Computed values

r2SCAN-D4//ωB97X-D3(BJ) predicts that the pre-reaction complex of the gas-phase silylation InCl3 + SiHCl3 → In(SiCl3)Cl2 + HCl (total electron spin 0) (remark: not checked against measurements) has a relative enthalpy ΔH at 298 K (isolated reactants taken as zero) of -30.2 kJ mol⁻¹.

r2SCAN-D4//ωB97X-D3(BJ) gives the product complex of the gas-phase ligand exchange MoO2F2 + AlH3 → MoH(O)2F + AlH2F (singlet) (remark: not checked against measurements) a relative enthalpy ΔH at 298 K (isolated reactants taken as zero) of -212.4 kJ mol⁻¹.

DLPNO-CCSD(T)/CBS//B3LYP-D4 plus ωB97M-V/SMD solvation gives H3O⁺-assisted hydrolysis of B(OH)2–NHSiH3 (a cluster mimicking SiBN) at the B–N bond in water (explicit solvation by 3 further H2O, 1 mol dm⁻³ etchant, associative mechanism as an alternative to the lowest route found) (remark: this method missed its lab check) a Gibbs free energy barrier at 25 °C (largest rise from the reactants or any preceding minimum) of 52.1 kJ mol⁻¹.

hybrid DFT (HSE06) predicts that hydrogen interstitial in a-InGaZnO4 (N = 5 sites, environment 1 In + 1 Ga, mean) (remark: a learned potential made the glass; probably too shallow; leaves out levels buried in the valence band) has an E_KS − E_CBM for the occupied H level, q = -1 of -2.19 eV.

HSE06 on r2SCAN+rVV10 geometries predicts that P21/c Hf0.5Zr0.5O2 with 3.12% of the cations replaced by Zn, charge-balanced by O vacancies at 1.56% site concentration (polar-phase (111) in-plane lattice, ε_∥ = 0%, this phase in its lowest-energy epitaxial orientation, single quasirandom Zr16Hf15ZnO63 supercell) (remark: not checked against measurements; the monoclinic phase is strongly distorted) has a calculated band gap E_g (counting any defect levels) of 5.43 eV.

r2SCAN+rVV10 gives anatase TiO2 with 4 Ta for Ti and 1 Ti vacancy in 12 formula units (lowest arrangement found, stress-free, space group P1) (remark: not checked against measurements) an average bond length at the Ti sites of 1.949 Å, an effective coordination number of Ti of 5.8, an average bond length at the Ta sites of 1.955 Å and an effective coordination number of Ta of 5.6.

LAK + defect scattering theory gives off-center F on the Si site in TaSi2 (P6_222) (remark: not checked against measurements) a direction-averaged residual resistivity per atomic percent in the dilute limit of 51.3 μΩ cm per at.%.

scalar-relativistic ωB97M-V predicts that an isolated neutral S–Os atom pair (most stable electronic state found, E = 0 for the dissociated atoms) (remark: not checked against measurements) has an interatomic potential at 0.3 Å of 7130.7 eV, an interatomic potential at 0.35 Å of 4776.8 eV, an interatomic potential at 0.4 Å of 3309.8 eV, an interatomic potential at 0.45 Å of 2337.0 eV, an interatomic potential at 0.5 Å of 1680.3 eV and an interatomic potential at 0.6 Å of 926.1 eV.

HISS predicts that interstitial O in amorphous In-Ga-Zn oxide (In:Ga:Zn = 3:1:2) (at a site where it rests at charge 0 as a peroxide ion, with O bonded to Ga at 1.86 Å, In at 2.27 Å, and O bonded to Zn at 2.02 Å, In at 2.32 Å) (remark: a learned potential made the glass; not checked against measurements, and a related check on crystals missed; a single hole may be bound too weakly; one site in one model) has an effective electron correlation energy (U) of -1.01 eV.

r2SCAN+rVV10 gives a (001)-oriented ferroelectric BaTiO3 film (P4mm) sandwiched between short-circuited cobalt-terminated CoAl(001) electrodes (17 cation planes thick, ending in TiO2, CsCl-type CoAl strained to fit the film, abrupt single-domain model, at the interface that the polarization points toward) (remark: not checked against measurements) an areal number density of film Ti to electrode Al contacts of 6.4 per nm², a shortest Ti(film)–Al(electrode) distance of 3.10 Å and an avg. contact length, film Ti to electrode Al of 3.10 Å.

transition-state theory on optB88-vdW//r2SCAN+rVV10 gives MoOCl4 adsorbed on a full inhibitor layer of ethanol (bound by EtOH + OH* → C2H5O* + H2O; 3.4 per nm²), less one molecule per cell, on amorphous SiO2 with 4.1 OH per nm² (1.45 nm² cell) (remark: not checked against measurements; one patch of a glass that a learned potential made; the slab has a lower form; with estimated vibrations) an E_a(molecular desorption, 400 °C) in the Arrhenius rate law of 1.09 eV, a base-10 logarithm of the rate constant for desorption of the intact molecule in s⁻¹ at 250 °C of 7.7, a base-10 logarithm of the rate constant for desorption of the intact molecule in s⁻¹ at 400 °C of 10.0 and a base-10 logarithm of the rate constant for desorption of the intact molecule in s⁻¹ at 550 °C of 11.5.

harmonic transition-state theory on r2SCAN+rVV10//rev-vdW-DF2 gives the bond scission of adsorbed AlCl3 that gives AlCl2* and Cl* on rhodium (211) (remark: the same calculation in rev-vdW-DF2 missed its lab check on barriers; it probably has a faster way to split; the slab's lower magnetic state isn't used) a base-10 logarithm of the forward reaction rate constant in s⁻¹ at 200 °C of 12.2, a base-10 logarithm of the forward reaction rate constant in s⁻¹ at 300 °C of 12.3, a base-10 logarithm of the forward reaction rate constant in s⁻¹ at 400 °C of 12.3, a log10 of the reverse rate coefficient in s⁻¹ per surface site at 300 °C, for unit coverages of the reacting species of 8.0 and a log10 of the reactive sticking probability at 300 °C of 0.0.

B2GP-PLYP-D3(BJ)//ωB97X-D3(BJ) gives the dissociative ionization channel Zn(allyl)(g) + e⁻ → Zn(g) + allyl⁺(g) + 2 e⁻ (remark: not checked against measurements) a thermochemical reaction threshold ΔE(0 K) of 8.07 eV.

hybrid DFT (HSE06) predicts that As_Si-N_i in Si (charge +1, spin 1/2, about C1 symmetry, nucleus: Si with 4 Si at 2.33 to 2.36 Å, 3.72 Å from the atom with the most spin, the higher in isotropic coupling's size of 2 such) (remark: this charge is never the stable one; the isotropic part lacks core polarization) has a smallest-magnitude principal value of the ²⁹Si hyperfine tensor of -21.5 MHz, a ²⁹Si A-tensor principal component of second-largest magnitude of -22.3 MHz and a ²⁹Si HF tensor principal value A_ii (largest in magnitude) of -32.5 MHz.

ωB97M-V/C-PCM//B3LYP-D4 predicts that the aqueous cleavage of the Si-O bond of Si(OH)2F-OSiH3 (a cluster model of SiO2) by water (3 further explicit waters, in pure water, associative path) (remark: this method missed its lab check; in ωB97M-V/SMD it lies below a neighboring minimum, so is no barrier from that side) has a free energy of the hydrogen-transfer transition state TS2 with respect to the isolated reactants at 25 °C of 53.5 kJ mol⁻¹.

r2SCAN+rVV10 predicts that wz-AlN:Mg,Zr with 8.33% Mg and 8.33% Zr as percentages of all cation sites ((0001)-oriented film at -3% biaxial strain, single Al40Mg4Zr4N48 special quasirandom structure) has a mean Z*_⊥(Al), perpendicular to c of 2.55 e, a mean Z*_33 of Al (3 ∥ c) of 2.70 e, a mean Z*_⊥(Mg), perpendicular to c of 1.84 e, a mean Z*_33 of Mg (3 ∥ c) of 2.04 e, a mean Z*_⊥(Zr), perpendicular to c of 3.89 e and a mean Z*_33 of Zr (3 ∥ c) of 4.12 e.